DFT results

- cubic NaRaH$_3$ (space group Pm$\bar{3}$m): HSE06 computed minimum direct band gap 3.95 eV, bandgap calculated with spin–orbit coupling (SOC) 3.20 eV, computed SOC-corrected minimum direct gap 3.76 eV
- tetragonal Na$_2$SrAsH (space group P4/mmm): HSE06 computed minimum direct band gap 2.11 eV, bandgap calculated with spin–orbit coupling (SOC) 0.96 eV, computed SOC-corrected minimum direct gap 2.01 eV
- C11H10Cl2N2O9 (space group P21212): r²SCAN+rVV10 computed minimum direct band gap 3.25 eV
- monoclinic Rb$_3$Bi$_2$ScS$_6$ (space group C2/m): r²SCAN+rVV10 computed minimum direct band gap 2.23 eV, bandgap calculated with spin–orbit coupling (SOC) 1.68 eV
- orthorhombic MgHg$_2$Se$_2$S (space group Cmc2$_1$): GW (G0W0@r²SCAN) computed minimum direct band gap 1.47 eV, VBM quasiparticle weight Z 0.74, quasiparticle weight at the conduction band minimum 0.78, bandgap calculated with spin–orbit coupling (SOC) 1.42 eV, computed SOC-corrected minimum direct gap 1.42 eV
- InRhPuO6 (space group P-31c): HSE06 computed minimum direct band gap 1.85 eV
- triclinic Na$_6$GaAs$_3$ (space group P$\bar{1}$): HSE06 computed minimum direct band gap 1.33 eV, bandgap calculated with spin–orbit coupling (SOC) 1.29 eV
- SrCuZn2F8 (space group Cmmm): r2SCAN computed minimum direct band gap 1.16 eV
- tetragonal SrCaSb (space group I4/mmm): r²SCAN+rVV10 computed minimum direct band gap 0.37 eV, bandgap calculated with spin–orbit coupling (SOC) 0.31 eV
- tetragonal KLa$_2$GaO$_5$ (space group I4/mcm): HSE06 computed minimum direct band gap 5.19 eV, bandgap calculated with spin–orbit coupling (SOC) 5.19 eV
- HoI2Br (space group C2/m): HSE06 (remark: 4f levels left out) computed minimum direct band gap 3.76 eV, bandgap calculated with spin–orbit coupling (SOC) 3.56 eV, computed SOC-corrected minimum direct gap 3.62 eV
- C5H8LiNO4 (space group P212121, #19): HSE06 computed minimum direct band gap 6.39 eV, bandgap calculated with spin–orbit coupling (SOC) 6.32 eV
- orthorhombic TlTeF$_5$ (space group Pnma): HSE06 computed minimum direct band gap 6.13 eV, bandgap calculated with spin–orbit coupling (SOC) 5.64 eV, computed SOC-corrected minimum direct gap 5.99 eV
- monoclinic CoTiF$_6$ (space group C2/m): HSE06 computed minimum direct band gap 3.92 eV
- C14H16N2O3 (space group P-1): r²SCAN+rVV10 computed minimum direct band gap 2.60 eV
- trigonal Ba$_5$Pd$_2$O$_9$ (space group P321): r2SCAN computed minimum direct band gap 1.87 eV
- tetragonal RaMnSbF (space group P4/nmm): HSE06 computed minimum direct band gap 1.63 eV, bandgap calculated with spin–orbit coupling (SOC) 1.51 eV
- tetragonal AgCuIn$_2$S$_4$ (space group I$\bar{4}$): HSE06 computed minimum direct band gap 1.25 eV, bandgap calculated with spin–orbit coupling (SOC) 1.24 eV
- triclinic HgUBr$_6$ (space group P$\bar{1}$): r²SCAN+U computed minimum direct band gap 1.83 eV, bandgap calculated with spin–orbit coupling (SOC) 1.63 eV
- trigonal Cs$_2$RbSb$_2$Cl$_9$ (space group P$\bar{3}$m1): HSE06 computed minimum direct band gap 2.97 eV, bandgap calculated with spin–orbit coupling (SOC) 2.63 eV, computed SOC-corrected minimum direct gap 2.78 eV
- tetragonal Rb$_4$CrS$_4$ (space group P4$_2$/nmc): HSE06 computed minimum direct band gap 2.45 eV
- orthorhombic CuMgPtO$_4$ (space group Imma): r2SCAN computed minimum direct band gap 1.56 eV, bandgap calculated with spin–orbit coupling (SOC) 1.43 eV
- trigonal LiYMgCl$_6$ (space group P$\bar{3}$1c): HSE06 computed minimum direct band gap 6.32 eV, bandgap calculated with spin–orbit coupling (SOC) 6.17 eV
- monoclinic Tl$_3$FeF$_6$ (space group P2$_1$/c): HSE06 computed minimum direct band gap 4.00 eV, bandgap calculated with spin–orbit coupling (SOC) 3.96 eV